First-principles data

## HfGeTe (space group P4/nmm, No. 129)
r²SCAN results
electron-phonon resistivity at 300 K: 16.4 μΩ·cm

## MoSi2-type Zr2Pd (space group I4/mmm, No. 139)
r²SCAN results
electron-phonon resistivity at 300 K: 20.8 μΩ·cm

## YbZnGaH (space group P4/nmm, No. 129)
GGA-PBEsol results
electron-phonon resistivity at 300 K: 16.5 μΩ·cm

## ScRhPd4H4 (space group Cmmm, No. 65)
r²SCAN results
electron-phonon resistivity at 300 K: 63.7 μΩ·cm

## ScRhH (space group Pmma, No. 51)
r²SCAN results
electron-phonon resistivity at 300 K: 11.0 μΩ·cm

## CaMg2Pt2 (space group I4/mmm, No. 139)
GGA-PBEsol results
electron-phonon resistivity at 300 K: 8.3 μΩ·cm

## Y2NiSb4 (space group P-4m2, No. 115)
r²SCAN results
electron-phonon resistivity at 300 K: 29.7 μΩ·cm

## LiYCu2Sb2 (space group P-3m1, No. 164)
r²SCAN results
electron-phonon resistivity at 300 K: 43.2 μΩ·cm

## Cu3Au-type TiZn3
r²SCAN results
electron-phonon resistivity at 300 K: 18.8 μΩ·cm

## SrThAu2Ge2 (space group P-3m1)
GGA-PBEsol results
electron-phonon resistivity at 300 K: 69.5 μΩ·cm

## fluorite-type AuIn2
r²SCAN results
electron-phonon resistivity at 300 K: 7.8 μΩ·cm
measured: resistivity = 6.3 μΩ cm (273 K)

## ScAsTe (space group P4/nmm, No. 129)
r²SCAN results
electron-phonon resistivity at 300 K: 44.1 μΩ·cm

## BaRuP (space group P4/nmm, No. 129)
r²SCAN results
electron-phonon resistivity at 300 K: 47.0 μΩ·cm

## PtAu (space group P4/mmm, No. 123)
r²SCAN results
electron-phonon resistivity at 300 K: 5.3 μΩ·cm
measured: Au0.5Pt0.5 (alloy): resistivity = 43.5 μΩ cm (quenched single-phase solid solution, approximate maximum near 50% Au)

## Pt3CdIn2 (space group P6/mmm, No. 191)
GGA-PBEsol results
electron-phonon resistivity at 300 K: 9.8 μΩ·cm

## LiIn2 (space group P-3m1, No. 164)
r²SCAN results
electron-phonon resistivity at 300 K: 15.7 μΩ·cm